First-principles data

- pristine (100) facet of Cu, ordered monolayer of the carboxylic acid C11H5F17O2 (R-COOH → RCOO* + ½ H2, R = 1H,1H,2H,2H-perfluorodecyl), surface density 2.25 molecules per nm², 1 in each cell: BEEF-vdW on rev-vdW-DF2 geometries (remark: this kind of calculation missed its lab check; such changes were mostly too negative) change in work function on coating 0.27 eV
- the reactant complex of the gas-phase reaction HfI4 + Si(OCH3)(OSiH3)3 → Hf(OSi(OSiH3)3)I3 + CH3I, singlet; second reactant: a molecular model of a methoxy group; surface modeled: silica: ωB97M-V//ωB97X-D3(BJ) (remark: not checked against measurements) enthalpy at 298 K relative to the separated reactants -104.4 kJ/mol
- substitutional C on the S site in a freestanding pentagonal PdS<sub>2</sub> monolayer: rev-vdW-DF2 most stable charge with Fermi level in mid gap 0.00 e
- gaseous InCl2(OH2), name: aquadichloroindium: ωB97X-D3(BJ) Hirshfeld charge on the In atom 0.45 e, Hirshfeld charge on each Cl atom -0.30 e, Hirshfeld charge on the aqua ligand 0.17 e, Hirshfeld spin population on the In atom 0.71, Hirshfeld spin population on each Cl atom 0.13, Hirshfeld spin population on the aqua ligand 0.02